Compound	Symmetry	System	Theory	Remark	Result
alpha-Al₂O₃	-	Taᵢ defect, spin magnetic moments of 1 and 2 μB in charge states 0 and -1, respectively, metastable in charge state 0	HSE06	one charge is never the lowest (negative U); the spin is unsure; one vibration describes it poorly; from an extrapolated curve; such barriers missed their lab check, and real ones can be far lower	classical capture barrier from the configuration-coordinate curves (electron capture at charge 0) 0.52 eV; Marcus capture barrier (electron capture at charge 0) 0.25 eV
wurtzite ZnO with Sc on 8.33% of the cation sites and compensating vacancies on 4.17% of the cation sites	-	stress-free, one quasi-random Zn42Sc4O48 cell, single domain	r2SCAN	not checked against measurements	piezoelectric constant e31 -0.50 C/m²; piezoelectric constant e15 -0.39 C/m²; piezoelectric constant e31,f of a clamped film -1.80 C/m²
rutile-type TiO₂ with 4 substitutional Sb and 1 vacancy, both on the Ti sublattice, per 16 formula units	-	zero-stress geometry in C2/m, lowest-energy atomic arrangement found, directions of the perfect rutile cell, taking a ≤ b	LDA	the same calculation in r2SCAN+rVV10 missed its lab check; the rutile cell can't hold a distortion that may lower it; undoped rutile TiO2 comes out much too soft	soft-mode frequency along a 68 cm-1; soft-mode frequency along b 68 cm-1; soft-mode frequency along c 113 cm-1; soft-mode share of the ionic permittivity along a 0.46; soft-mode share of the ionic permittivity along b 0.41; soft-mode share of the ionic permittivity along c 0.12
Si vacancy near the Si₂N₂O/Si(001) interface	-	5.2 Å into the Si from interface 1, at a site bonded to 4 Si	HISS	one site in one model; shallow levels aren't counted; a nearby site is lower; a lower state of another sort isn't counted	stable charge with the Fermi level at the VBM of Si 1 e; stable charge with the Fermi level at the CBM of Si -1 e
otherwise H-covered 3C-SiC(001)-2×1	-	reaction H(g) + CH3* → CH2* + H2(g) (abstraction by a radical) at a surface Si atom, a neighbouring Si bears H, 1.52 nm² cell	HSE06-D3(BJ)//r2SCAN+rVV10	not checked against measurements	reaction energy (from the separated reactants to the separated products) -0.18 eV; reaction energy (from the separated reactants to the adsorbed products, before desorption) -0.25 eV; desorption energy of the gaseous product 0.06 eV
C	Fd-3m	Be on C's site, charge -1, spin 1/2, about C3v symmetry, nucleus: C with 3 C at 1.50 to 1.53 Å and 1 Be at 1.63 Å, 2.72 Å from the atom with the most spin, mean of 3 alike	PBEsol on HSE06 geometries	-	isotropic ¹³C hyperfine coupling a 7.47 MHz; axial ¹³C hyperfine coupling b (A∥ = a + 2b) 5.74 MHz; net spin on the atom (in its Voronoi cell) 0.043 electrons
free-standing ZrO₂ slab (parent phase: polar orthorhombic Pca21, orientation: (001), cation layers: 6)	-	polar axis [001], 1×2 slab with 2 OH⁻ added to the positively poled face and 2 H⁺ to the negatively poled face, 2 Zr replaced by In and 1 O removed per 53 Å² cell, In in the outermost cation layer of the negatively poled face	PBEsol on r2SCAN+rVV10 geometries	not checked against measurements	solution energy (taking up bixbyite In2O3 and giving off monoclinic ZrO2) -0.152 eV per In
Al	Fm3̄m, no. 225	random distribution of Zn on the Al sublattice, N_defects/N_sites = 5.8/100, static ions, directional average	r2SCAN + Kubo-Greenwood on PBEsol geometries	-	residual resistivity 1.2 μΩ cm; residual resistivity per defect concentration 0.21 μΩ cm per % of sites
Ga-Zn-O in the amorphous phase (Ga:Zn at. ratio 1:1)	-	O atom (bonded to 2 Ga and 1 Zn; 3.15 Å from the defect) at interstitial H (charge -1; as a hydroxyl; nearest metals Ga at 2.5 Å, Zn at 2.6 Å, Zn at 2.8 Å, Zn at 2.8 Å and Ga at 3.1 Å)	LAK on r2SCAN geometries	such values missed their lab check; a learned potential made the glass; metals trap two of the electrons; includes a lasting rearrangement of the glass	quadrupole coupling C_Q of ¹⁷O 5.36 MHz
a 5-atom Mg cluster on bare monoclinic HfO2(-111)	-	lowest flat-lying form	r2SCAN+rVV10	-	shortest Mg-Mg distance within the cluster 2.87 Å; shortest distance to a surface O atom 1.94 Å; net Hirshfeld spin moment on the cluster 0.1 μB; adhesion energy against the free cluster frozen in this shape (positive if bound) 5.82 eV
amorphous indium gallium zinc oxide with an atomic ratio of In:Ga:Zn = 3:1:1	-	Ga atom (bonded to 4 O; 2.70 Å from the defect) at interstitial H (charge -1; as a hydroxyl; nearest metals Zn at 2.5 Å, Ga at 2.7 Å, In at 2.7 Å, Zn at 2.7 Å and In at 2.9 Å)	r2SCAN	not checked against measurements; a learned potential made the glass; it may ionize in a larger cell; metals trap two of the electrons, and in HSE06 such forms are almost never as stable as charge +1; without the cell's charged background, about 0.2 eV higher per unit of positive charge; with the core hole its sign may differ	initial-state Ga 1s binding-energy shift (relative to its element's mean in the defect-free film) 0.01 eV; initial-state Ga 1s binding-energy shift (relative to the same atom without the defect) 0.18 eV
amorphous indium gallium zinc oxide with an atomic ratio of In:Ga:Zn = 10:1:1	-	O atom (bonded to 4 In at 2.12 to 2.48 Å), sample 6, generated by quenching, no defect introduced	r2SCAN with semicore states	such values missed their lab check; a learned potential made the glass	quadrupole coupling C_Q of ¹⁷O 2.73 MHz
amorphous indium gallium zinc oxide with an atomic ratio of In:Ga:Zn = 5:1:6	-	Zn atom (bonded to 4 O; 3.60 Å from the defect) at interstitial H (charge -1; as H on metal; nearest metals Zn at 1.7 Å, In at 1.9 Å, Zn at 2.2 Å, Zn at 3.3 Å and In at 3.5 Å)	r2SCAN	such values missed their lab check; a learned potential made the glass; usually not the lowest form at this charge	quadrupole coupling C_Q of ⁶⁷Zn 26.0 MHz; field-gradient asymmetry η 0.63
bare Ge(100), with buckled dimers (p(2×2))	-	C atom (bonded to 3 H and N; one of 6 alike) of intact adsorbed ZrCp(NMe2)3, coverage 0.78 per nm²	r2SCAN ΔSCF on r2SCAN+rVV10 geometries	not checked against measurements	core-level C 1s binding-energy shift (relative to C bonded to 3 H and N in gaseous ZrCp(NMe2)3) 0.01 eV; initial-state part of the C 1s shift (relative to C bonded to 3 H and N in gaseous ZrCp(NMe2)3) 1.99 eV; final-state (screening) part of the C 1s shift (relative to C bonded to 3 H and N in gaseous ZrCp(NMe2)3) -1.98 eV
gaseous cyclo[C(CHCHO)CHCHCHCH]	-	10 Pa in 100 Pa of N2	unimolecular rate theory on r2SCAN-D4//PBE0-D3(BJ)	the same calculation in ωB97M-V missed its lab check on main-group rates; faster routes may be missing	log10 of an upper bound on the total one-step unimolecular decomposition rate in s⁻¹ (100 °C) -22.8; log10 of an upper bound on the total one-step unimolecular decomposition rate in s⁻¹ (200 °C) -14.4; log10 of an upper bound on the total one-step unimolecular decomposition rate in s⁻¹ (300 °C) -8.9; log10 of an upper bound on the total one-step unimolecular decomposition rate in s⁻¹ (400 °C) -5.0; temperature at which an upper bound on the total one-step unimolecular decomposition rate reaches 0.01 s⁻¹ 505 °C
reaction MoO2(acac)2* → MoO2(CH3C(O)CHC(CH2)O)(acac)* + H* on Mo(321) precovered with 5.4 Si per nm²	-	1.67 nm² cell, acac: acetylacetonate	harmonic transition-state theory on rev-vdW-DF2	this method missed its lab check on clean surfaces' barriers; may be too fast, as any rise to the separated fragments isn't counted	log10 of the forward rate constant in s⁻¹ (200 °C) 7.0; log10 of the forward rate constant in s⁻¹ (300 °C) 7.9; log10 of the forward rate constant in s⁻¹ (400 °C) 8.6; log10 of the reaction probability per collision from the gas (300 °C) 0.0
In-Zn-O in the amorphous phase (In:Zn at. ratio 5:1)	-	O atom (bonded to 4 In; 3.77 Å from the defect) at an O vacancy with one H 2.8 Å away (charge -1; as H on metal; the missing O was bonded to 2 In and 1 Zn; the metals nearest to the vacant site are In at 1.8 Å, Zn at 1.9 Å, In at 2.5 Å, Zn at 2.7 Å and In at 3.6 Å)	r2SCAN	such values missed their lab check; a learned potential made the glass; it may ionize in a larger cell; metals trap two of the electrons, and in HSE06 such forms are almost never as stable as charge +1	quadrupole coupling C_Q of ¹⁷O 2.30 MHz; field-gradient asymmetry η 0.86
reaction 6 Ni(s) + B2H6(g) → 2 Ni3B(s) + 3 H2(g)	-	-	optB88-vdW//rev-vdW-DF2	not checked against measurements	electronic reaction energy -1.85 eV; reaction free energy with each gas at 1 bar (200 °C) -3.25 eV; reaction free energy with each gas at 1 bar (300 °C) -3.47 eV; reaction free energy with each gas at 1 bar (400 °C) -3.70 eV
reaction Ir(acac)(CO)2* + O* → Ir(CH3C(O)CHC(CH2)O)(CO)2* + OH* on Ir(100)	-	acac: acetylacetonate	RPBE//rev-vdW-DF2	no saddle was found on the path	energy of the proposed path's top above the separately adsorbed reactants 0.85 eV
gaseous CoOI	-	name: iodooxocobalt	G0W0@ωB97X-D3(BJ)//ωB97X-D3(BJ)	not checked against measurements	binding energy of occupied level 1 (counted from the highest, with levels of like energy grouped) 10.0 eV; binding energy of occupied level 2 (counted from the highest, with levels of like energy grouped) 10.0 eV; binding energy of occupied level 3 (counted from the highest, with levels of like energy grouped) 11.1 eV; binding energy of occupied level 4 (counted from the highest, with levels of like energy grouped) 11.4 eV; binding energy of occupied level 5 (counted from the highest, with levels of like energy grouped) 12.0 eV; binding energy of occupied level 6 (counted from the highest, with levels of like energy grouped) 12.2 eV
SiH₂Cl₂(ads) → SiHCl₂(ads) + H(ads) on CoSi₂(111) (Si termination, Cl precoverage 9.0 nm⁻²)	-	surface cell area 1.12 nm²	optB88-vdW//rev-vdW-DF2	the same calculation in rev-vdW-DF2 missed its lab check on clean surfaces' barriers; the surface itself rearranges; the layer rearranges into a higher form than its reference, and a lower one may exist; may include a further rebuilding of the surface; a lower path may have been missed	activation barrier from the adsorbed reactant 2.01 eV; reverse activation barrier from the separately adsorbed products 0.90 eV; energy of the transition state relative to the gas-phase reactant 1.63 eV
CuAl	C2/m, no. 12	random distribution of N on the Cu sublattice, concentration 12% on the copper sublattice, 6.0 per 100 sites overall	r2SCAN on PBEsol geometries	the lattice partly rebuilt itself on relaxing	density of states at the Fermi level 0.23 states/(eV atom)
amorphous In2O3	-	In atom (bonded to 6 O; 3.68 Å from the defect) at an O vacancy with one H 2.8 Å away (charge -1; as H on metal; the missing O was bonded to 4 In; the metals nearest to the vacant site are In at 1.8 Å, In at 2.1 Å, In at 2.1 Å, In at 2.6 Å and In at 3.7 Å)	r2SCAN	not checked against measurements; a learned potential made the glass; it may ionize in a larger cell; metals trap two of the electrons, and in HSE06 such forms are almost never as stable as charge +1; without the cell's charged background, about 0.2 eV higher per unit of positive charge; with the core hole its sign may differ	initial-state In 1s binding-energy shift (relative to its element's mean in the defect-free film) -0.25 eV; initial-state In 1s binding-energy shift (relative to the same atom without the defect) -0.10 eV
In-Ga-O in the amorphous phase (In:Ga at. ratio 1:5)	-	O atom (bonded to 1 In and 2 Ga at 1.89 to 2.18 Å), sample 4, generated by quenching, no defect introduced	LAK on r2SCAN geometries	such values missed their lab check; a learned potential made the glass	quadrupole coupling C_Q of ¹⁷O 4.80 MHz